DFT results

## IrSeCl [P3m1]
r2SCAN+rVV10 results
average Ir Bader charge: 0.44 e
average Se Bader charge: 0.02 e
average Cl Bader charge: -0.46 e

## Sr₆Pd₂Pt [Pnnm]
r²SCAN results
average Sr Bader charge: 1.07 e
average Pd Bader charge: -2.14 e
average Pt Bader charge: -2.16 e

## Ni₃PdAl₄ [P4/mmm]
r²SCAN results
average Ni Bader charge: -1.70 e
average Pd Bader charge: -2.25 e
average Al Bader charge: 1.83 e

## Ca₃Au₂Al₇ [R3̄m]
r²SCAN results
average Ca Bader charge: 1.32 e
average Au Bader charge: -2.32 e
average Al Bader charge: 0.10 e

## FeRh₂Ir₂ [Immm]
r²SCAN results
average Fe Bader charge: 0.76 e
average Rh Bader charge: 0.01 e
average Ir Bader charge: -0.38 e

## Tm₃Co₁₁B₄ [P6/mmm]
r²SCAN results
average Tm Bader charge: 1.58 e
average Co Bader charge: -0.25 e
average B Bader charge: -0.49 e

## InMo4O6 [P4/mbm]
r2SCAN+U results
average In Bader charge: 1.01 e
average Mo Bader charge: 1.57 e
average O Bader charge: -1.21 e

## BaSr2TeO6 [R-3]
r²SCAN results
average Ba Bader charge: 1.57 e
average Sr Bader charge: 1.63 e
average Te Bader charge: 3.40 e
average O Bader charge: -1.37 e

## Pt₉InGa₂ [P4/mmm]
r²SCAN results
average Pt Bader charge: -0.35 e
average In Bader charge: 1.14 e
average Ga Bader charge: 1.00 e

## K2Cr3As3 [Amm2]
r²SCAN results
average K Bader charge: 0.78 e
average Cr Bader charge: 0.68 e
average As Bader charge: -1.20 e

## CaMg₁₂Zn₅ [Immm]
r²SCAN results
average Ca Bader charge: 1.13 e
average Mg Bader charge: 0.93 e
average Zn Bader charge: -2.37 e

## VRhIrZn [F4̄3m]
r²SCAN results
average V Bader charge: 1.32 e
average Rh Bader charge: -0.61 e
average Ir Bader charge: -1.15 e
average Zn Bader charge: 0.44 e

## Y₈IrAg₂ [C2/m]
r²SCAN results
average Y Bader charge: 1.15 e
average Ir Bader charge: -3.73 e
average Ag Bader charge: -2.75 e

## LaMg₄Pd [Pmma]
r²SCAN results
average La Bader charge: 1.05 e
average Mg Bader charge: 0.73 e
average Pd Bader charge: -3.99 e

## titanite-type CaGe₂O₅ [C2/c]
r²SCAN results
average Ca Bader charge: 1.64 e
average Ge Bader charge: 2.53 e
average O Bader charge: -1.34 e

## PdAgAuIn [F-43m]
r²SCAN results
average Pd Bader charge: -0.35 e
average Ag Bader charge: 0.11 e
average Au Bader charge: -0.55 e
average In Bader charge: 0.79 e

## BaCaCdCl₆ [P3̄1c]
r2SCAN+rVV10 results
average Ba Bader charge: 1.65 e
average Ca Bader charge: 1.60 e
average Cd Bader charge: 1.24 e
average Cl Bader charge: -0.75 e

## C15H16N2O6 [P21]
r2SCAN+rVV10 results
average C Bader charge: 0.45 e
average H Bader charge: 0.11 e
average O Bader charge: -1.09 e
average N Bader charge: -0.99 e

## Ta₃Ru [Pm3̄n]
r²SCAN results
average Ta Bader charge: 0.59 e
average Ru Bader charge: -1.78 e

## ordered Ta₁.₅Nb₁.₅Ir [Pmm2]
r²SCAN results
average Ta Bader charge: 0.74 e
average Nb Bader charge: 0.79 e
average Ir Bader charge: -2.30 e

## CsBiCr2O8 [C2/m]
r²SCAN results
average Cs Bader charge: 0.93 e
average Bi Bader charge: 2.17 e
average Cr Bader charge: 2.19 e
average O Bader charge: -0.93 e

## LaIr2SnP [P4/nmm]
r²SCAN results
average La Bader charge: 1.61 e
average Ir Bader charge: -0.86 e
average Sn Bader charge: 0.30 e
average P Bader charge: -0.19 e

## SrRh2Si2 [Fddd]
r²SCAN results
average Sr Bader charge: 1.44 e
average Rh Bader charge: -1.28 e
average Si Bader charge: 0.55 e

## AcSeCl [Pnma]
r2SCAN+rVV10 results
average Ac Bader charge: 2.12 e
average Se Bader charge: -1.31 e
average Cl Bader charge: -0.80 e

## Ru₂Be₃ [P4/mbm]
r²SCAN results
average Ru Bader charge: -2.27 e
average Be Bader charge: 1.52 e

## LiPr₄Ge₄ [Pnma]
r²SCAN results
average Li Bader charge: 0.86 e
average Pr Bader charge: 1.39 e
average Ge Bader charge: -1.61 e

## La₂Cu₇Ga₃ [P2/m]
r²SCAN results
average La Bader charge: 1.44 e
average Cu Bader charge: -0.32 e
average Ga Bader charge: -0.22 e

## Na₂Ag₃Cl₈ [C2/m]
r2SCAN+rVV10 results
average Na Bader charge: 0.89 e
average Ag Bader charge: 0.84 e
average Cl Bader charge: -0.54 e

## Sr₃Pd₂Pt₂Ga₄ [P3̄m1]
r²SCAN results
average Sr Bader charge: 1.40 e
average Pd Bader charge: -1.01 e
average Pt Bader charge: -1.53 e
average Ga Bader charge: 0.22 e

## dhcp Nd [P6₃/mmc]
r²SCAN results
average Nd Bader charge: 0.00 e

## Sc₅Pd₆Ag [Immm]
r²SCAN results
average Sc Bader charge: 1.61 e
average Pd Bader charge: -1.30 e
average Ag Bader charge: -0.29 e

## Ni₂PdSn [Fm3̄m]
r²SCAN results
average Ni Bader charge: -0.06 e
average Pd Bader charge: -0.42 e
average Sn Bader charge: 0.55 e